- RhPt₂Sn (space group #123), uniaxially strained by +1.2% along [110]: optB88-vdW density of states within about 0.2 eV of the Fermi energy 0.662 states/eV per atom, mean Fermi velocity ⟨vF⟩ 2.905 10⁵ m/s
- PdNiTe₄ (space group #10), sheared by +4.5% between the [001] and [010] axes: HSE06+D3(BJ) density of states within about 0.2 eV of the Fermi energy 0.352 states/eV per atom, elastic strain energy 7.555 meV/atom, shear stress σs 2.408 GPa